Simulation summary

1. B$_4$PAs$_2$Sb (space group Cm, No. 8), (010) facet, 6.8 Å film: PBEsol electron affinity 4.87 eV
2. CuBO$_2$ (space group I$\bar{4}$2d, No. 122), (110) facet, 6.1 Å film: PBEsol electron affinity 3.59 eV
3. ScInZnSe$_3$ (space group P2$_1$/m, No. 11), (010) facet, 7.7 Å film: WC electron affinity 3.56 eV
4. Pb2SSe (space group Fmmm), (010) surface, 15.0 Å film: r2SCAN electron affinity 3.49 eV
5. MgCd2S3 (space group Immm), (010) surface, 10.7 Å film: r2SCAN electron affinity 4.05 eV
6. NaGeP (space group P6$_3$mc, No. 186), (11$\bar{2}$0) facet, 10.9 Å film: HISS electron affinity 2.98 eV
7. Ba$_3$Lu$_2$O$_6$ (space group I4/mmm, No. 139), (101) facet, 12.6 Å film: HSE06 electron affinity 1.07 eV
8. VNbO$_4$ (space group C2/c, No. 15), (010) facet, 10.0 Å film: r2SCAN (remark: doubtful: the cell isn't fully relaxed) electron affinity 5.04 eV
9. SrHI (space group P4/nmm, No. 129), nanosheet, 1 layer: HISS electron affinity 2.15 eV
10. Al$_5$P$_2$Sb$_3$ (space group Imm2, No. 44), (100) facet, 4.2 Å film: HSE06 electron affinity 3.59 eV
11. Cd$_6$SSe$_4$Te (space group C2, No. 5), (100) facet, 12.9 Å film: HSE06 electron affinity 4.16 eV
12. Cd$_2$STe (space group R3m, No. 160), (11$\bar{2}$0) facet, 4.4 Å film: PBEsol electron affinity 3.59 eV